{"compound": "Ta2NiAs", "space_group": "#11", "method": "MACE-MPA-0 (machine-learned potential)", "heat of formation [eV/atom]": -0.37}
{"compound": "Pt5Cu3", "space_group": "#65", "method": "PBEsol", "heat of formation [eV/atom]": -0.10}
{"compound": "Hf3Fe4In", "space_group": "R-3m", "method": "r2SCAN", "heat of formation [eV/atom]": 0.01}
{"compound": "CsMg2Cd2As3", "space_group": "#99", "method": "r2SCAN", "heat of formation [eV/atom]": -0.60}
{"compound": "Ti2TaSiGe5", "space_group": "#5", "method": "PBEsol", "heat of formation [eV/atom]": -0.49}
{"compound": "AgCl4", "space_group": "#12", "method": "r2SCAN+D3(BJ)", "heat of formation [eV/atom]": -0.32}
{"compound": "Rh5Pt", "space_group": "#65", "method": "PBEsol", "heat of formation [eV/atom]": -0.01}
{"compound": "TiPtS2Te2", "space_group": "P2/m", "method": "LDA", "remark": "doubtful: it relaxed to a cell whose proportions differ from the given one's by over 8%", "heat of formation [eV/atom]": -0.77}
{"compound": "YAu2Ga2", "space_group": "#129", "method": "r2SCAN", "remark": "doubtful: it includes the strain energy of another functional's geometry", "heat of formation [eV/atom]": -0.68}
{"compound": "NdCuSi", "space_group": "#129", "method": "PET-OMat-S (machine-learned potential)", "heat of formation [eV/atom]": -0.57}
{"compound": "GeBiS", "space_group": "#12", "method": "r2SCAN+rVV10", "heat of formation [eV/atom]": -0.18}
{"compound": "ordered InAs0.25Sb0.75", "space_group": "#7", "method": "TM", "remark": "doubtful: it includes the strain energy of another functional's geometry", "heat of formation [eV/atom]": -0.05}
{"compound": "Zn6S5Se", "space_group": "P31m", "method": "HSE06", "remark": "doubtful: it includes the strain energy of another functional's geometry", "heat of formation [eV/atom]": -0.92}
{"compound": "SrAgAs", "space_group": "P63/mmc", "method": "HSE06", "heat of formation [eV/atom]": -0.89}
{"compound": "Ti4Au3", "space_group": "#139", "method": "MACE-MPA-0 (machine-learned potential)", "heat of formation [eV/atom]": -0.39}
{"compound": "Sn3Sc6Te11Se", "space_group": "Cm", "method": "LDA", "remark": "doubtful: it includes the strain energy of another functional's geometry", "heat of formation [eV/atom]": -0.95}